Simulation summary

Crystal, Case, Theory, "Distance from the Fe atom to its nearest neighbour, F (charge +3) [Å]", "Distance from the Fe atom to its nearest neighbour, F (charge +2) [Å]", "Distance from the Fe atom to its nearest neighbour, F (charge +1) [Å]"
sellaite (MgF2), Fe interstitial, DFT-HSE06, 1.88, 1.87, 2.02